Simulation summary

Compound; Space group; Theory; G_VRH [GPa]; Isotropic Young's modulus in the Voigt–Reuss–Hill (VRH) scheme [GPa]; Voigt-Reuss-Hill Poisson ratio ν_VRH; Longitudinal wave speed c_L in a polycrystal [km/s]; Transverse elastic wave velocity in the polycrystal [km/s]; Θ_D (elastic) [K]
VMoPd10; C2/m; PET-OMat-S (machine-learned potential); 73.51; 193.6; 0.317; 4.964; 2.570; 346.9
Mn2Fe4PtNi5; Pmm2; PET-OMat-S (machine-learned potential); 74.25; 182.3; 0.228; 4.638; 2.753; 400.9